Simulation summary

r2SCAN ΔSCF gives an In atom (with a share of the trapped electrons; neighbours O at 2.21, 2.25, 2.28, 2.28 and 2.35 Å; nearest metal Ga at 2.81 Å; 1.78 Å from the defect) at an O vacancy (charge 0; the missing O was bonded to 2 In and 1 Ga; nearest metals Ga at 1.6 Å, In at 1.8 Å, In at 2.4 Å, Ga at 3.3 Å and Zn at 3.4 Å) in amorphous InGaZnO4 (cooled at 3 K/ps) (remark: not checked against measurements; a learned potential made the glass) an In 3d core-level binding energy shift relative to the In average in the defect-free film of -0.24 eV. HSE06 ΔSCF on r2SCAN geometries predicts that an In atom (neighbours O at 2.06, 2.09, 2.10, 2.22 and 2.35 Å; nearest metal Ga at 3.12 Å) in amorphous In-Ga-Zn oxide (In:Ga:Zn = 2:1:1) (defect-free, quenched sample 4) (remark: not checked against measurements; a learned potential made the glass) has an In 3d core-level binding energy shift relative to the In average in the defect-free film of 0.14 eV. r2SCAN ΔSCF gives C on O's site next to interstitial H in bixbyite In2O3 (Ia-3) (charge +1, atom: In with 1 C at 2.09 Å and 5 O at 2.11 to 2.57 Å, 2.1 Å from the defect) (remark: such values missed their lab check, which had only other elements) an In 3d BE shift referenced to the same crystallographic site in the pristine host of 0.02 eV, a ΔE$_{B}$(In 3d) relative to the perfect-crystal In site average of 0.04 eV, an In 3d initial-state CLS vs. the equivalent site in defect-free bulk of 0.28 eV and a ΔE$_{B}$(In 3d) due to final-state effects (vs. the same site in the pristine host) of -0.26 eV. LAK ΔSCF on r2SCAN geometries predicts that an In atom (neighbours O at 2.07, 2.10, 2.11, 2.11 and 2.22 Å; nearest metal Ga at 3.18 Å) in amorphous InGaZnO_x (In/Ga/Zn molar ratio 3/1/1) (defect-free, melt-quenched sample 2) (remark: not checked against measurements; a learned potential made the glass) has an In 3d core-level binding energy shift relative to the In average in the defect-free film of -0.05 eV. HSE06 ΔSCF on r2SCAN geometries predicts that an In atom (neighbours O at 2.17, 2.21, 2.24, 2.25 and 2.26 Å; H at 1.85 Å; nearest metal Ga at 3.20 Å; 1.85 Å from the defect) at an O vacancy holding one H (charge -1; as H on metal; the missing O was bonded to 4 In; nearest metals Ga at 1.7 Å, In at 1.7 Å, In at 1.8 Å, In at 3.2 Å and Zn at 3.6 Å) in amorphous InGaZnO_x (In/Ga/Zn molar ratio 4/1/1) (remark: not checked against measurements; a learned potential made the glass; it may ionize in a larger cell; metals trap two of the electrons, and in HSE06 such forms are almost never as stable as charge +1; without the cell's charged background, about 0.2 eV higher per unit of positive charge) has an In 3d core-level binding energy shift relative to the In average in the defect-free film of -0.09 eV. HSE06 ΔSCF on r2SCAN geometries predicts that a random atom in amorphous In-Ga-Zn oxide (In:Ga:Zn = 4:2:3) (defect-free) (remark: not checked against measurements; a learned potential made the glass) has a mean shift in In 3d core-electron binding energy (ΔCEBE) across 12 sites, measured from the indium average in the defect-free film of -0.02 eV, an In 3d chemical shift with respect to the average In 3d binding energy in the defect-free film, lowest of 12 sites of -0.50 eV, an E$_{b}$(In 3d, highest of 12 sites) − E$_{b}$(In 3d, defect-free film mean) of 0.30 eV, an In 3d binding energy shift scatter (1σ, 12 sites) of 0.26 eV, a site-averaged In 3d CLS in 5-fold oxygen coordination (5 sites, site BE minus mean In BE in the defect-free film) of 0.11 eV and a site-averaged In 3d CLS in 6-fold oxygen coordination (7 sites, site BE minus mean In BE in the defect-free film) of -0.11 eV. r2SCAN ΔSCF gives an In atom (with a share of the trapped electrons; neighbours O at 2.10, 2.21, 2.22 and 2.64 Å; nearest metal Zn at 2.60 Å; 1.75 Å from the defect) at an O vacancy holding one H (charge -1; as H on metal; the missing O was bonded to 2 Ga and 1 Zn; nearest metals In at 1.8 Å, Zn at 2.1 Å, Ga at 2.7 Å, In at 3.0 Å and Ga at 3.1 Å) in amorphous InGaZnO_x (In/Ga/Zn molar ratio 1/1/2) (remark: not checked against measurements; a learned potential made the glass; it may ionize in a larger cell; metals trap two of the electrons, and in HSE06 such forms are almost never as stable as charge +1; without the cell's charged background, about 0.2 eV higher per unit of positive charge) an In 3d core-level binding energy shift relative to the In average in the defect-free film of -0.61 eV. HSE06 ΔSCF on r2SCAN geometries gives an In atom (with a share of the trapped electrons; neighbours O at 2.16, 2.18, 2.18, 2.27 and 2.30 Å; nearest metal In at 3.08 Å; 2.84 Å from the defect) at interstitial H (charge -1; as a hydroxyl; nearest metals In at 2.7 Å, In at 2.8 Å, In at 2.8 Å, In at 2.8 Å and In at 2.9 Å) in amorphous In-Zn oxide (In:Zn = 5:1) (remark: not checked against measurements; a learned potential made the glass; metals trap two of the electrons, and in HSE06 such forms are almost never as stable as charge +1; includes a lasting rearrangement of the glass; without the cell's charged background, about 0.2 eV higher per unit of positive charge) an In 3d core-level binding energy shift relative to the In average in the defect-free film of -0.12 eV.